Computed values

With r2SCAN+rVV10, we obtain for AgMgGaTe3 (space group Cm) a bulk modulus of 44 GPa.

With DFT-r2SCAN, we obtain for Y5Ni2Bi (space group I4/mcm) a volume of 25 Å³/atom.

Calculations on CaY6Te8 (space group Fm-3m) with r2SCAN+rVV10 yield a volume of 31 Å³/atom.

With DFT-r2SCAN, we obtain for the neutral point defect Vac(Si) in Hf2SiC (space group P63/mmc) (in the silicon-rich limit) a defect formation energy of 2.1 eV.

With DFT-r2SCAN, we obtain for CrTe7S7O29(SO3) (space group P1) a shear modulus of 20 GPa and a Young's modulus of 49 GPa.

With r2SCAN+U, we obtain for the neutral point defect Vac(O) in spinel zinc ferrite a change of the net moment by a vacancy of 2 μB.

With DFT-r2SCAN, we obtain for CeCoGa(0 0 1) (space group C2/m) (nonmagnetic calculation) a work function of 2.5 eV.

With r2SCAN+rVV10, we obtain for CaThBr6 (space group Pmma) a net moment of 0.0 μB/atom.

Calculations on ZrSnSe4 (space group Imm2) with DFT-r2SCAN yield a density of 5.24 g/cm³, an energy above competing phases of 54 meV/atom and a cohesive energy of 4.12 eV/atom.

With the study of a defect (r2SCAN, against HSE06's band edges), we obtain for interstitial H in Cu4Sn7S16 (space group R3m) a defect's formation energy in mid-gap, under the growth that favours it of 0.79 eV.

Calculations on α-zirconium(0001) (slab: large) with DFT-r2SCAN yield an adsorption energy of F by r2SCAN of -3.07 eV.

With DFT-r2SCAN, we obtain for BaCu9Ge4(1 1 0) (space group I4/mcm) a surface energy of 1.2 J/m2.

Calculations on alpha-germanium selenide with DFT-r2SCAN yield an electronic permittivity by r2SCAN of 12.68.

Calculations on SnGe3 (space group P-4m2) with r2SCAN+rVV10 yield a share of the equilibrium shape on {001} of 0.1 %.

Calculations on CaTi2O5 (space group Pmmn) with DFT-r2SCAN yield a volume of 13 Å³/atom.

With r2SCAN+rVV10, we obtain for NiOsSb4(2 0 -1) (space group C2/m) (nonmagnetic calculation) a surface energy of 1.3 J/m2.